Computed values

crystal	space group	system	functional	remark	result
Au	Fm-3m, cubic	migration of a substitutional Re impurity atom into a neighboring V_Au, jump vector (0, 0.5, 0.5) in fractional coordinates, jump length 2.92 Å	PBEsol	not checked against measurements; sensitive to the k-points; not relaxed in its magnetic state; may depend on the cell's size	energy barrier 1.45 eV
Rh	Fm-3m, cubic	migration of a substitutional In impurity atom into a neighboring V_Rh, jump vector (0, 0.5, 0.5) in fractional coordinates, jump length 2.69 Å	PBEsol	not checked against measurements	energy barrier 0.77 eV
PdSi	Pnma	jump of one host Pd atom into a neighboring Pd vacancy, 2.91 Å jump with fractional vector -0.01, -0.5, -0.38	PBEsol	not checked against measurements	energy barrier 1.60 eV
Ru	P6₃/mmc, hexagonal	migration of a substitutional Sn impurity atom into a neighboring V_Ru, jump vector (1, 1, 0) in fractional coordinates, jump length 2.7 Å	r2SCAN	not checked against measurements	energy barrier 0.94 eV
Zr₄Al₃	P6/mmm, hexagonal	migration of a lattice Zr atom into a neighboring V_Zr site, 2.8 Å hop from the Zr 2e site to a symmetry-equivalent site, Δr = (0, 0, -0.52) in fractional coordinates	RPBE	not checked against measurements; not relaxed in its magnetic state	energy barrier 0.30 eV
Al	Fm-3m, cubic	migration of a substitutional Re impurity atom into a neighboring V_Al, jump vector (0, 0.5, 0.5) in fractional coordinates, jump length 2.83 Å	r2SCAN	not checked against measurements; may depend on the cell's size	energy barrier 2.46 eV
OsAl	Pm-3m, cubic	migration of a lattice Al atom into a neighboring V_Al site, jump vector (1, 0, 0) in fractional coordinates, jump length 3 Å	PBEsol	not checked against measurements	energy barrier 2.47 eV
Al₅Mo	R-3c, rhombohedral	migration of a lattice Al atom into a neighboring V_Al site, 2.79 Å hop from the Al 18e site to a symmetry-equivalent site, Δr = (-0.66, -0.34, 0) in fractional coordinates	PBEsol	not checked against measurements	energy barrier 0.46 eV
Ir	Fm-3m, cubic	migration of a substitutional Sn impurity atom into a neighboring V_Ir, jump vector (0, 0.5, 0.5) in fractional coordinates, jump length 2.72 Å	r2SCAN	not checked against measurements	energy barrier 0.75 eV
CuAl	C2/m, monoclinic	migration of a lattice Cu atom into a neighboring V_Cu site, Cu(2a) → Cu(4i) jump, d = 2.54 Å, fractional displacement (0.11, 0, -0.23), 4i site with nearest neighbor Al at 2.49 Å, β = 125°	r2SCAN	not checked against measurements	energy barrier 1.22 eV; energy barrier of the reverse jump 0.88 eV
CuAl₂	I4/mcm, tetragonal	migration of a lattice Al atom into a neighboring V_Al site, jump vector (0.18, -0.5, 0) in fractional coordinates, jump length 3.19 Å	r2SCAN	not checked against measurements	energy barrier 1.05 eV
HfSi	Pnma	jump of one host Si atom into a neighboring Si vacancy, 2.45 Å jump with fractional vector -0.09, 0.5, 0.28	PBEsol	not checked against measurements	energy barrier 0.86 eV
Mo	Im-3m, cubic	migration of a substitutional Re impurity atom into a neighboring V_Mo, jump vector (0.5, 0.5, 0.5) in fractional coordinates, jump length 2.73 Å	RPBE	not checked against measurements	energy barrier 1.39 eV
Cu	Fm-3m	jump of one solute Ru atom into a neighboring Cu vacancy, 2.53 Å jump with fractional vector 0, 0.5, 0.5	RPBE	not checked against measurements; not relaxed in its magnetic state	energy barrier 1.01 eV
W	Im-3m, cubic	migration of a substitutional Ta impurity atom into a neighboring V_W, jump vector (0.5, 0.5, 0.5) in fractional coordinates, jump length 2.74 Å	PBEsol	not checked against measurements	energy barrier 1.60 eV
Al3Lu	Pm-3m	jump of one host Al atom into a neighboring Al vacancy, 2.94 Å jump with fractional vector 0.5, 0, 0.5	PBEsol	not checked against measurements	energy barrier 0.91 eV
Ta	Im-3m, cubic	migration of a substitutional Ru impurity atom into a neighboring V_Ta, jump vector (0.5, 0.5, 0.5) in fractional coordinates, jump length 2.86 Å	r2SCAN	not checked against measurements	energy barrier 1.43 eV
Pd₂Si	P-62m, hexagonal	migration of a lattice Pd atom into a neighboring V_Pd site, migration path within the Pd 3f sublattice, length 2.97 Å, fractional vector [0.26, -0.26, 0]	RPBE	not checked against measurements; the crystal distorts easily, so it may depend on the cell; may depend on the cell's size	energy barrier 2.15 eV
CaSi	Cmcm, orthorhombic	migration of a lattice Si atom into a neighboring V_Si site, jump vector (0, -0.14, -0.5) in fractional coordinates, jump length 2.44 Å	PBEsol	not checked against measurements	energy barrier 0.53 eV
ZrSi	Cmcm, orthorhombic	migration of a lattice Si atom into a neighboring V_Si site, jump vector (-1, 0, 0) in fractional coordinates, jump length 3.77 Å	PBEsol	not checked against measurements	energy barrier 3.85 eV
W5Si3	I4/mcm	jump of one host Si atom into a neighboring Si vacancy, 3.33 Å jump with fractional vector -0.16, -0.16, -0.5, from the 8h Si site to an equivalent one	RPBE	not checked against measurements	energy barrier 2.49 eV
Ti₅Si₃	P6₃/mcm, hexagonal	migration of a lattice Ti atom into a neighboring V_Ti site, Ti(6g) → equivalent site, jump length 3.16 Å, fractional displacement (0, 0.25, 0.5)	RPBE	not checked against measurements; not relaxed in its magnetic state	energy barrier 1.98 eV
NiSi	Pnma, orthorhombic	migration of a lattice Ni atom into a neighboring V_Ni site, jump vector (-0.5, 0, 0.12) in fractional coordinates, jump length 2.64 Å	PBEsol	not checked against measurements	energy barrier 2.51 eV
Al₃V	I4/mmm, tetragonal	single V self-diffusion hop by the vacancy mechanism, D0_22 (tI8) polymorph, migration path of 3.75 Å, initial-to-final site vector (-1, 0, 0) in crystal coordinates	r2SCAN	not checked against measurements; not relaxed in its magnetic state	energy barrier 6.71 eV